First-principles data

Ga dangling bond (backed by three N) with the Ga replaced by Ge, near the interface of Si₃N₄ on the polar faces of GaN, 0.6 Å deep in GaN, interface 1, Ga-face (0001) GaN/Si₃N₄
functional: TASK
remark: one site in one model; shallow levels aren't counted
preferred charge state in the p-type limit (Fermi level at the GaN VBM): 2 e
most stable defect charge when the Fermi energy is at the bottom of the GaN conduction band: 0.00 e